{"formula": "Ba3Ru2BiO9", "sg": "P-3m1", "xc": "optB88-vdW", "average DOS within approximately ±0.4 eV of the Fermi level [states/eV per atom]": 0.586}
{"formula": "PtCd3Ag", "sg": "Cm", "xc": "hybrid DFT (HSE06)", "average DOS within approximately ±0.4 eV of the Fermi level [states/eV per atom]": 0.242, "energy relative to the composition-weighted average of PtAg4 and PtCd4 in their I4/m forms [meV per atom]": -62.34}
{"formula": "ZrNbW4", "sg": "F-43m, cubic", "xc": "OFR2", "average DOS within approximately ±0.4 eV of the Fermi level [states/eV per atom]": 0.587}
{"formula": "Sr2NbO4", "sg": "I4/mmm, tetragonal", "case": "V(Nb)[0] center, 35-atom host supercell", "xc": "DFT (r2SCAN)", "average DOS within approximately ±0.4 eV of the Fermi level [states/eV per atom]": 0.000}
{"formula": "Hf6CN", "sg": "P312", "xc": "rMS-RPBEl", "average DOS within approximately ±0.4 eV of the Fermi level [states/eV per atom]": 0.675, "energy relative to the composition-weighted average of Hf3N and Hf3C in their P6322 forms [meV per atom]": -1.416}
{"formula": "Pt3NiAl4", "sg": "P4/mmm", "case": "neutral Pt vacancy (14-fold site), 32-atom cell", "xc": "DFT (r2SCAN)", "average DOS within approximately ±0.4 eV of the Fermi level [states/eV per atom]": 0.341}
{"formula": "Ni2Si3", "sg": "P6_3/mmc, hexagonal", "case": "V(Si)[0] center (6-fold site), 40-atom host supercell", "xc": "rMS-RPBEl", "average DOS within approximately ±0.4 eV of the Fermi level [states/eV per atom]": 0.332}
{"formula": "Mg4Rh2AuCu", "sg": "R-3m", "case": "neutral Au vacancy, 32-atom cell", "xc": "r2SCAN-L", "average DOS within approximately ±0.4 eV of the Fermi level [states/eV per atom]": 0.377}
{"formula": "TiW4CN4", "sg": "Amm2", "case": "neutral C vacancy, 50-atom cell", "xc": "r2SCAN+SOC", "average DOS within approximately ±0.4 eV of the Fermi level [states/eV per atom]": 0.380}
{"formula": "Ge2Si5C", "sg": "P3m1, trigonal", "case": "Ga(Si) center (site 3 of 5), 20% Ga substitution", "xc": "SCAN", "average DOS within approximately ±0.4 eV of the Fermi level [states/eV per atom]": 0.146}
{"formula": "Zr4CN3", "sg": "P4/mmm, tetragonal", "case": "Ge(C) center, 1 out of 4", "xc": "r2SCAN+D3(BJ)", "average DOS within approximately ±0.4 eV of the Fermi level [states/eV per atom]": 0.298}
{"formula": "WCrB2", "sg": "I41md", "case": "(110) surface, 6.4 Å film", "xc": "DFT (PBEsol)", "average DOS within approximately ±0.4 eV of the Fermi level [states/eV per atom]": 0.570}